Relaxed structures from a DFT study of the Ga vacancy at the As core of the perfect 60° dislocation in GaAs (F-43m)

They can include metastable forms and reference structures, such as a clean host or a free molecule. Learned potentials proposed many of the starting structures, and made any amorphous part.

The defect in the dipole's cell (As288Ga287, charge -3), relaxed in r2SCAN:
575
Lattice="18.9511 -19.7375 -0.8986 22.6495 19.7375 0.508 0 0 16.0337" pbc="T T T"
As 24.81 -0.431 -0.213
As 23.002 -3.712 0.024
Ga 18.311 -2.875 0.019
Ga 25.309 -2.868 0.021
As 16.067 -3.737 0.097
As 20.707 -16.884 0.188
Ga 23.119 -16.08 0.162
As 23.226 -13.597 0.226
As 25.617 -10.286 0.242
Ga 20.933 -9.464 0.223
As 20.866 -7 0.169
As 27.951 -6.906 0.22
Ga 16.244 -6.18 0.226
Ga 23.173 -6.175 0.152
As 30.337 -3.424 0.187
Ga 16.145 -16.035 0.253
As 16.289 -13.578 0.314
Ga 25.585 -12.783 0.257
Ga 18.597 -12.746 0.256
As 18.625 -10.287 0.262
Ga 27.953 -9.419 0.291
Ga 30.294 -5.968 0.293
Ga 14.059 -9.465 0.375
As 13.985 -7.04 0.378
Ga 11.526 -2.889 0.408
As 11.778 -10.281 0.495
Ga 9.392 -6.185 0.527
As 9.293 -3.751 0.483
Ga 32.876 -2.727 0.496
As 40.452 -0.44 0.645
As 7.141 -7.05 0.698
As 33.536 -0.313 0.709
Ga 35.938 0.445 0.662
Ga 5.108 -2.857 0.809
As 36.485 2.872 0.82
As 5.971 -0.591 0.949
Ga 34.444 7.046 0.949
Ga 1.233 0.416 1.027
Ga 32.141 3.956 1
As 32.135 6.349 1.052
Ga 29.817 10.281 1.15
As 9.063 2.906 1.161
As 29.903 3.108 1.165
Ga 27.566 7.075 1.248
Ga 9.711 0.58 1.261
Ga 11.492 3.648 1.322
As 11.385 6.136 1.289
As 13.68 9.498 1.297
As 27.522 9.493 1.252
Ga 22.966 10.269 1.349
Ga 25.309 13.56 1.319
Ga 25.454 3.735 1.418
As 18.416 6.16 1.429
As 25.317 6.181 1.357
Ga 13.711 6.999 1.359
Ga 20.718 6.981 1.416
As 20.666 9.44 1.382
Ga 16.019 10.303 1.362
As 23.008 12.721 1.371
As 16.065 12.782 1.361
Ga 18.42 13.57 1.397
As 25.469 15.998 1.39
As 16.276 2.856 1.506
As 23.215 2.857 1.521
Ga 18.572 3.695 1.522
As 18.616 16.03 1.452
Ga 20.985 16.867 1.459
As 14.449 -0.49 1.659
Ga 16.686 0.408 1.724
As 21.35 -0.442 1.777
As 28.27 -0.351 1.789
Ga 23.608 0.416 1.752
As 19.501 -3.719 2.04
Ga 21.779 -2.883 2.001
Ga 30.29 0.875 2.02
As 26.594 -3.65 2.067
Ga 14.88 -2.907 2.071
Ga 28.946 -2.756 2.128
As 17.235 -16.884 2.238
Ga 19.583 -16.041 2.195
Ga 22.07 -12.764 2.229
As 22.102 -10.29 2.228
Ga 24.43 -9.464 2.235
As 17.404 -7.009 2.227
As 24.383 -6.985 2.171
Ga 19.687 -6.176 2.166
Ga 26.706 -6.127 2.199
As 19.732 -13.577 2.25
Ga 15.188 -12.727 2.332
As 29.123 -10.289 2.319
Ga 17.482 -9.458 2.271
As 31.472 -6.868 2.326
As 15.195 -10.288 2.361
Ga 12.825 -6.22 2.381
As 12.672 -3.799 2.359
Ga 10.61 -9.449 2.486
As 10.547 -7.029 2.502
Ga 33.849 -6.106 2.462
As 34.016 -3.629 2.505
Ga 36.447 -2.855 2.563
Ga 6.061 -6.197 2.728
Ga 8.425 -3.04 2.659
As 37 -0.429 2.656
Ga 39.377 0.419 2.655
As 6.129 -3.77 2.801
Ga 32.581 0.712 2.751
Ga 35.473 3.782 2.846
Ga 4.807 0.324 2.891
As 35.547 6.21 2.925
As 2.353 -0.443 2.998
As 33.182 3.072 2.969
As 5.294 2.795 3.063
Ga 31.001 7.112 3.079
As 30.962 9.515 3.129
As 9.107 -0.696 3.188
Ga 7.73 3.599 3.156
Ga 28.773 3.903 3.183
As 7.795 6.102 3.174
As 28.72 6.313 3.235
Ga 10.159 6.927 3.275
As 24.112 9.451 3.345
Ga 12.493 10.346 3.284
Ga 26.393 10.304 3.272
As 26.416 12.737 3.311
As 12.699 2.742 3.371
As 26.605 2.911 3.427
As 14.897 6.14 3.388
As 21.888 6.157 3.425
Ga 17.219 6.976 3.421
Ga 24.166 7.002 3.365
As 17.184 9.452 3.375
Ga 19.509 10.268 3.387
As 19.565 12.732 3.397
Ga 21.892 13.563 3.386
As 22.093 16.019 3.446
Ga 24.431 16.882 3.408
As 19.774 2.858 3.549
Ga 15.015 3.65 3.475
Ga 22.047 3.7 3.511
Ga 13.142 0.257 3.554
Ga 20.153 0.409 3.75
Ga 27.042 0.492 3.744
As 17.89 -0.439 3.772
As 24.81 -0.429 3.797
As 23.001 -3.712 4.032
Ga 18.306 -2.88 4.019
Ga 25.308 -2.868 4.029
As 16.058 -3.74 4.095
As 20.696 -16.879 4.191
Ga 23.092 -16.076 4.173
As 23.22 -13.597 4.233
Ga 20.935 -9.47 4.232
As 20.866 -7.004 4.177
As 27.949 -6.911 4.229
Ga 16.242 -6.183 4.226
Ga 23.172 -6.177 4.16
As 30.335 -3.427 4.195
Ga 16.153 -16.034 4.257
As 16.292 -13.577 4.32
Ga 25.578 -12.785 4.275
Ga 18.6 -12.75 4.264
As 18.626 -10.29 4.27
As 25.613 -10.288 4.252
Ga 27.951 -9.426 4.303
Ga 30.291 -5.973 4.302
Ga 14.056 -9.462 4.372
As 13.978 -7.036 4.367
Ga 11.637 -3.041 4.44
As 11.766 -10.258 4.463
Ga 32.872 -2.728 4.504
As 11.157 -0.676 4.532
Ga 9.449 -6.338 4.58
As 40.467 -0.44 4.639
As 7.149 -7.055 4.703
As 9.427 -3.949 4.654
As 33.537 -0.314 4.716
Ga 35.94 0.445 4.669
As 36.491 2.871 4.825
Ga 5.171 -2.872 4.851
Ga 34.44 7.063 4.936
As 5.729 -0.453 5.028
Ga 1.254 0.42 5
Ga 32.144 3.956 5.005
Ga 8.133 0.38 5.142
As 32.137 6.348 5.056
As 8.86 2.766 5.199
As 29.905 3.106 5.17
Ga 29.81 10.276 5.155
Ga 11.387 3.471 5.338
As 11.33 6.02 5.298
Ga 27.565 7.073 5.256
As 13.659 9.457 5.305
As 27.519 9.491 5.26
Ga 25.322 13.584 5.332
Ga 25.454 3.735 5.426
As 18.413 6.154 5.438
As 25.317 6.182 5.365
Ga 13.662 6.938 5.368
Ga 20.716 6.982 5.424
As 20.669 9.443 5.39
Ga 16.001 10.28 5.37
Ga 22.972 10.278 5.357
As 23.019 12.733 5.38
As 16.058 12.766 5.368
Ga 18.415 13.563 5.402
As 25.497 16.032 5.402
As 16.265 2.841 5.518
As 23.216 2.857 5.529
Ga 18.564 3.688 5.53
As 18.619 16.026 5.456
Ga 20.993 16.866 5.456
As 14.427 -0.522 5.665
Ga 16.666 0.392 5.737
As 21.351 -0.443 5.791
As 28.271 -0.352 5.797
Ga 23.609 0.415 5.763
As 19.495 -3.72 6.045
Ga 21.776 -2.886 6.007
Ga 30.291 0.874 6.03
As 26.593 -3.65 6.075
Ga 14.911 -2.922 6.101
Ga 28.945 -2.758 6.135
As 17.237 -16.882 6.248
Ga 19.586 -16.042 6.214
Ga 22.071 -12.771 6.249
As 22.101 -10.296 6.24
Ga 24.427 -9.465 6.247
As 17.399 -7.009 6.233
As 24.38 -6.985 6.18
Ga 19.684 -6.177 6.172
Ga 26.704 -6.127 6.206
As 19.732 -13.578 6.263
Ga 15.188 -12.725 6.336
As 29.119 -10.311 6.324
Ga 17.479 -9.458 6.277
As 31.469 -6.878 6.332
As 15.191 -10.287 6.362
Ga 12.859 -6.273 6.414
As 12.734 -3.865 6.421
Ga 10.634 -9.523 6.507
As 10.598 -7.125 6.548
Ga 33.845 -6.112 6.466
As 34.015 -3.633 6.51
Ga 36.445 -2.855 6.563
Ga 6.064 -6.223 6.735
Ga 8.439 -3.087 6.735
As 37.007 -0.429 6.66
Ga 39.388 0.419 6.654
As 6.144 -3.794 6.835
Ga 32.583 0.713 6.758
Ga 35.473 3.789 6.844
As 35.543 6.219 6.918
As 2.28 -0.429 7.025
Ga 4.656 0.419 7.028
As 33.184 3.073 6.975
As 5.237 2.842 7.112
Ga 30.998 7.1 7.084
As 30.965 9.501 7.13
As 9.001 -0.726 7.177
Ga 7.677 3.611 7.204
Ga 28.773 3.895 7.189
As 7.776 6.105 7.201
As 28.718 6.304 7.241
Ga 10.15 6.896 7.284
Ga 12.486 10.332 7.29
Ga 26.39 10.298 7.28
As 26.414 12.731 7.32
As 12.675 2.706 7.386
As 26.604 2.907 7.433
As 14.881 6.124 7.396
As 21.886 6.154 7.431
Ga 17.207 6.966 7.427
Ga 24.164 6.999 7.373
As 17.177 9.443 7.382
As 24.109 9.448 7.353
Ga 19.503 10.263 7.393
As 19.561 12.728 7.402
Ga 21.887 13.562 7.391
Ga 24.424 16.878 7.42
Ga 14.991 3.636 7.479
Ga 22.044 3.697 7.518
As 22.086 16.019 7.451
Ga 13.111 0.234 7.57
As 19.771 2.855 7.556
As 17.879 -0.445 7.784
As 24.81 -0.432 7.806
Ga 20.143 0.406 7.758
Ga 27.042 0.489 7.752
As 22.998 -3.714 8.04
Ga 18.317 -2.882 8.036
Ga 25.306 -2.87 8.037
As 16.075 -3.744 8.125
As 20.688 -16.876 8.222
Ga 20.932 -9.469 8.242
As 20.861 -7.004 8.186
As 27.949 -6.912 8.233
Ga 16.251 -6.187 8.244
Ga 23.17 -6.179 8.169
As 30.335 -3.427 8.201
Ga 23.088 -16.07 8.254
Ga 16.149 -16.032 8.266
As 16.287 -13.574 8.329
As 23.218 -13.592 8.265
Ga 25.578 -12.778 8.306
Ga 18.596 -12.747 8.276
As 18.62 -10.287 8.28
As 25.611 -10.283 8.264
Ga 27.952 -9.427 8.307
Ga 30.292 -5.973 8.306
Ga 14.066 -9.484 8.391
As 13.999 -7.063 8.401
Ga 11.621 -3.029 8.444
As 11.784 -10.3 8.488
Ga 32.876 -2.727 8.509
As 11.073 -0.663 8.507
Ga 9.461 -6.41 8.588
As 7.149 -7.087 8.705
As 9.454 -4.033 8.669
As 40.445 -0.44 8.657
As 33.54 -0.313 8.722
Ga 35.943 0.45 8.671
As 36.485 2.879 8.831
Ga 5.147 -2.903 8.874
As 5.667 -0.481 9.046
Ga 1.218 0.428 9.046
Ga 32.142 3.95 9.012
Ga 34.449 7.032 8.952
As 32.137 6.341 9.062
Ga 8.056 0.323 9.181
As 8.837 2.72 9.216
As 29.904 3.1 9.178
Ga 29.81 10.249 9.157
As 11.321 6.002 9.31
Ga 27.562 7.06 9.261
As 13.655 9.45 9.312
As 27.515 9.476 9.265
Ga 25.311 13.569 9.341
Ga 11.367 3.44 9.36
Ga 25.453 3.729 9.433
As 18.408 6.149 9.442
As 25.314 6.174 9.371
Ga 13.653 6.928 9.379
Ga 20.712 6.976 9.43
As 20.663 9.437 9.396
Ga 15.997 10.276 9.377
Ga 22.965 10.27 9.364
As 23.009 12.726 9.385
As 16.053 12.762 9.374
Ga 18.408 13.56 9.407
As 25.476 16.018 9.411
As 16.257 2.839 9.521
As 23.214 2.853 9.536
Ga 18.557 3.683 9.534
As 18.606 16.023 9.459
Ga 20.973 16.865 9.458
As 14.392 -0.519 9.694
Ga 16.64 0.388 9.742
As 21.348 -0.445 9.798
As 28.271 -0.354 9.805
Ga 23.606 0.412 9.77
Ga 21.778 -2.887 10.019
Ga 30.293 0.868 10.035
As 19.499 -3.719 10.063
As 26.593 -3.652 10.082
Ga 14.9 -2.915 10.115
Ga 28.945 -2.759 10.142
Ga 19.571 -16.038 10.234
As 24.381 -6.984 10.189
Ga 19.685 -6.176 10.185
Ga 26.705 -6.128 10.213
As 17.226 -16.881 10.26
As 19.728 -13.574 10.275
Ga 22.067 -12.762 10.269
As 22.098 -10.289 10.252
As 29.124 -10.295 10.328
Ga 17.478 -9.457 10.293
Ga 24.427 -9.463 10.258
As 17.401 -7.006 10.254
As 31.472 -6.869 10.339
Ga 15.186 -12.729 10.352
As 15.193 -10.292 10.387
Ga 12.852 -6.266 10.422
As 12.723 -3.854 10.428
Ga 10.64 -9.552 10.52
Ga 33.848 -6.106 10.474
As 34.016 -3.629 10.519
As 10.607 -7.16 10.563
Ga 36.446 -2.853 10.574
Ga 6.049 -6.262 10.729
Ga 8.445 -3.202 10.717
As 36.997 -0.425 10.669
Ga 39.372 0.421 10.672
As 6.124 -3.849 10.84
Ga 32.584 0.712 10.766
Ga 35.473 3.785 10.862
As 35.543 6.213 10.944
As 33.181 3.073 10.986
As 2.274 -0.438 11.05
Ga 4.663 0.409 11.056
Ga 30.997 7.091 11.092
As 30.964 9.489 11.138
As 8.873 -0.844 11.242
As 5.3 2.817 11.151
Ga 28.772 3.89 11.197
As 7.794 6.098 11.211
As 28.716 6.298 11.249
Ga 7.809 3.589 11.304
Ga 10.157 6.918 11.291
Ga 12.491 10.345 11.294
Ga 26.381 10.276 11.284
As 26.397 12.703 11.324
As 12.674 2.734 11.418
As 26.603 2.904 11.442
As 14.888 6.131 11.403
As 21.881 6.148 11.438
Ga 17.21 6.968 11.432
Ga 24.16 6.988 11.379
As 17.177 9.446 11.388
As 24.1 9.434 11.359
Ga 19.501 10.261 11.399
As 19.553 12.726 11.408
Ga 21.876 13.556 11.396
Ga 24.385 16.874 11.417
Ga 14.988 3.64 11.481
Ga 22.042 3.692 11.524
As 22.057 16.014 11.45
Ga 13.058 0.252 11.6
As 19.768 2.853 11.56
As 17.872 -0.441 11.785
As 24.81 -0.434 11.813
Ga 20.139 0.405 11.763
Ga 27.042 0.487 11.76
Ga 18.307 -2.877 12.047
Ga 25.309 -2.871 12.046
As 16.06 -3.73 12.143
As 23.001 -3.713 12.05
As 20.687 -16.878 12.227
Ga 23.092 -16.086 12.249
As 20.864 -7 12.197
As 27.95 -6.908 12.242
Ga 23.172 -6.176 12.178
As 30.336 -3.425 12.209
Ga 16.145 -16.035 12.281
As 16.287 -13.578 12.342
As 23.225 -13.601 12.269
Ga 25.59 -12.786 12.307
Ga 18.594 -12.747 12.287
As 18.623 -10.287 12.29
As 25.615 -10.287 12.273
Ga 20.931 -9.464 12.252
Ga 27.953 -9.421 12.312
Ga 16.241 -6.175 12.259
Ga 30.293 -5.969 12.315
Ga 14.057 -9.469 12.407
As 13.986 -7.043 12.419
Ga 11.594 -3.014 12.446
As 11.774 -10.283 12.524
Ga 32.875 -2.725 12.52
As 10.984 -0.654 12.503
Ga 9.457 -6.451 12.595
As 7.139 -7.104 12.709
As 9.46 -4.089 12.67
As 40.441 -0.439 12.668
As 33.538 -0.312 12.734
Ga 35.939 0.447 12.686
As 36.484 2.874 12.846
Ga 4.984 -3.08 12.861
Ga 32.142 3.955 13.024
Ga 34.444 7.045 12.975
As 5.497 -0.711 13.052
Ga 1.212 0.428 13.062
As 32.134 6.347 13.077
As 9.049 2.595 13.192
As 29.903 3.106 13.19
Ga 29.803 10.238 13.164
Ga 11.33 3.578 13.34
As 11.38 6.097 13.312
Ga 27.559 7.054 13.27
As 13.678 9.493 13.319
As 27.509 9.467 13.274
Ga 25.265 13.504 13.343
Ga 25.45 3.727 13.441
As 18.408 6.15 13.45
As 25.31 6.17 13.38
Ga 13.691 6.988 13.383
Ga 20.709 6.968 13.438
As 20.652 9.426 13.404
Ga 22.95 10.245 13.371
Ga 16.015 10.301 13.385
As 22.971 12.691 13.392
As 16.063 12.78 13.383
Ga 18.418 13.569 13.418
As 25.346 15.934 13.41
As 7.895 -0.57 13.517
As 16.265 2.848 13.524
As 23.211 2.852 13.544
Ga 18.562 3.685 13.54
As 18.613 16.03 13.472
Ga 20.98 16.867 13.476
As 14.38 -0.481 13.721
Ga 16.637 0.394 13.742
As 21.348 -0.445 13.802
As 28.27 -0.353 13.814
Ga 23.607 0.412 13.776
Ga 21.778 -2.886 14.026
Ga 30.291 0.872 14.041
As 19.498 -3.717 14.068
As 26.595 -3.65 14.092
Ga 14.877 -2.885 14.129
Ga 19.575 -16.041 14.239
As 24.383 -6.982 14.198
Ga 19.685 -6.173 14.193
Ga 26.707 -6.127 14.222
Ga 28.947 -2.757 14.152
As 17.229 -16.884 14.27
As 19.73 -13.576 14.281
Ga 22.068 -12.76 14.263
As 22.101 -10.287 14.256
As 29.126 -10.28 14.339
Ga 17.479 -9.456 14.299
Ga 24.429 -9.46 14.262
As 17.402 -7.007 14.257
As 31.474 -6.862 14.349
Ga 15.185 -12.727 14.361
As 15.193 -10.289 14.392
Ga 12.831 -6.226 14.434
Ga 8.223 -2.934 14.423
Ga 33.852 -6.102 14.485
As 12.694 -3.81 14.452
As 34.018 -3.626 14.529
Ga 10.626 -9.507 14.556
As 10.582 -7.105 14.609
Ga 36.449 -2.853 14.587
As 36.999 -0.427 14.682
Ga 39.376 0.419 14.686
As 6.05 -3.901 14.828
Ga 32.58 0.712 14.776
Ga 35.47 3.784 14.872
As 2.285 -0.446 15.046
As 33.18 3.073 14.996
As 35.543 6.212 14.956
Ga 4.71 0.318 15.145
As 5.323 2.769 15.109
Ga 7.827 3.559 15.057
Ga 30.997 7.105 15.106
Ga 28.772 3.898 15.209
As 7.809 6.081 15.213
As 30.96 9.506 15.155
Ga 28.678 13.443 15.245
As 28.716 6.308 15.261
Ga 10.165 6.939 15.279
Ga 26.372 10.265 15.295
Ga 12.497 10.355 15.303
As 26.379 12.685 15.329
As 12.725 2.819 15.392
As 21.879 6.146 15.449
As 14.913 6.167 15.409
Ga 17.23 6.989 15.443
Ga 24.157 6.984 15.39
As 24.093 9.426 15.369
As 17.188 9.462 15.399
Ga 19.51 10.27 15.411
As 19.559 12.733 15.421
Ga 21.882 13.558 15.413
As 26.603 2.909 15.452
Ga 15.033 3.683 15.491
Ga 22.041 3.692 15.535
As 22.064 16.014 15.473
Ga 24.393 16.871 15.454
As 19.768 2.855 15.571
As 10.979 -0.633 15.716
Ga 13.161 0.371 15.681
As 17.881 -0.439 15.786
Ga 20.145 0.408 15.768
Ga 27.041 0.491 15.769
